Simulation summary

DFT-r2SCAN run on Zr2RhPd (Amm2) finished: resistivity times mean free path along worst axis = 14.9 ×10⁻¹⁶ Ω m²
r2SCAN+rVV10 run on BaZr4S8 (No. 166) finished: resistivity times mean free path along worst axis = 366 ×10⁻¹⁶ Ω m²
DFT-r2SCAN run on TiTaP (No. 62) finished: resistivity times mean free path along worst axis = 23.2 ×10⁻¹⁶ Ω m²
DFT-r2SCAN run on Cr2CoB2 (No. 127) finished: resistivity times mean free path along worst axis = 19.2 ×10⁻¹⁶ Ω m², spin polarisation of current = -11 %